Simulation summary

At the r²SCAN level, platinum dialuminide (space group Fm-3m) (cubic fluorite, compressed along [111] with the remaining strain components free to relax) (remark: past the first instability in r2SCAN) shows a shortest interatomic distance d(Al–Al) at the highest stress for pairs that were neighbours before straining of 2.64 Å, a max. Al-Al interatomic distance at max. stress (zero-strain neighbor list) of 3.36 Å, a shortest Pt–Al bond length at peak stress among bonds present in the unstrained crystal of 2.4 Å and a d_max(Pt–Al) at peak stress over pairs that are neighbors at zero strain of 2.60 Å.